Computed values

* NaBaAgSnSe4 [I-4], (100) surface, 7.4 Å film: N12-SX ionization potential (IP) 5.82 eV
* ordered Pb2CdSe1.5Te1.5 [Cm], Ga_Pb defect (site 2 of 4), 1 in 12: DFT (LDA) energy of substitution 0.59 eV
* Ca2MgO3 [P-3m1]: MACE-MPA-0 (machine-learned potential) lowest zone-center optical phonon frequency (negative if imaginary) 156.3 cm⁻¹
* Ir3PtNi4Si8 [Pm], neutral Si vacancy (site 6 of 8), 32-atom cell: DFT (r2SCAN) electronic DOS in a window of about ±0.4 eV centered on the Fermi energy 0.309 states/eV per atom
* Ba4BiSe2 [I4_1/amd], Bi_i^{0} defect, 28-atom cell: DFT (PBEsol) electronic DOS in a window of about ±0.4 eV centered on the Fermi energy 0.436 states/eV per atom
* Rh14CuAl [P4/mmm], Al_Rh^{0} defect (site 4 of 5), 32-atom cell, from the pure elements: AM05 (remark: doubtful: it includes the strain energy of another functional's geometry) formation enthalpy -2.03 eV
* Pd3Ni3Ag2Sn4 [P2/m], Va_Sn^{0} defect (site 2 of 2), 24-atom cell, from the pure elements: hybrid DFT (HSE06) (remark: doubtful: it includes the strain energy of another functional's geometry) formation enthalpy 2.28 eV
* Sb4As2Se3 [C2/m]: DFT (PBEsol) E_form -0.09 eV/atom
* Co2Cu2Al3 [Cm], Co_Al^{0} defect (next to 2 Al, 5 Co and 3 Cu), 35-atom cell: hybrid DFT (HSE06) electronic DOS in a window of about ±0.4 eV centered on the Fermi energy 0.207 states/eV per atom, spin polarisation in the vicinity of the Fermi level 0.33 %, total spin magnetic moment of the cell 17.36 Bohr magnetons, max. atomic spin moment ms 1.977 Bohr magnetons
* La4GeP2 (0 1 0) surface [Cmcm], 13.7 Å film: DFT (r2SCAN) surface energy σ 1.13 J m-2
* NiNbGe2 [P4/nmm], (100) surface, 11.0 Å film: PET-OMat-S (machine-learned potential) surface energy σ 1.67 J m-2
* BaPtZn [P6_3/mmc], Va_Zn^{0} defect, 24-atom cell: DFT (r2SCAN) (remark: doubtful) electronic DOS in a window of about ±0.4 eV centered on the Fermi energy 0.398 states/eV per atom
* RuPdGa2 [Fm-3m], neutral Ga-on-Pd antisite, 32-atom cell, from the pure elements: DFT (PBEsol) formation enthalpy 2.53 eV
* La3Pt3Ge [P-1], neutral La vacancy (7-fold site), 28-atom cell, from the pure elements: DFT (PBEsol) formation enthalpy 3.36 eV
* WPt5 [Cmmm], (100) surface, 3.9 Å film: WC electronic DOS in a window of about ±0.2 eV centered on the Fermi energy 0.872 states/eV per atom
* Janus SnSSe, isolated sheet, 3 layers: rev-vdW-DF2 electron band mass 0.37 m_e